Calculated properties

When dangling bond on a germanium atom with two Ge and one O nearest neighbors, in the vicinity of the HfO₂/Ge(001) interface (0.4 Å into the Ge from interface 2, the lower (001) face of Ge against HfO2, total charge 0, reaction: among the atoms of Ge-H + HF, a step that breaks Ge-H, O-Hf, Hf-O, O-H and Hf-F and forms Ge-F, Hf-O and H-H) is calculated with HISS (remark: one path at one site in one model; an end point may not be fully relaxed; may include a change elsewhere in the stack; the path dips below its start; not checked against measurements), the reaction energy is 1.25 eV. When a Si dangling bond (backed by two Si and one O) near the interface of HfSiO4 on Si(001) (0.7 Å into the Si from interface 1, the upper (001) face of Si against HfSiO4, total charge 0, reaction: among the atoms of Si• + HCl, a step that breaks O-Hf and O-H and forms Si-H and Si-Cl) is calculated with LC-ωPBE (remark: one path at one site in one model; the start was held apart, and is no minimum; not checked against measurements), the reaction energy is -0.82 eV.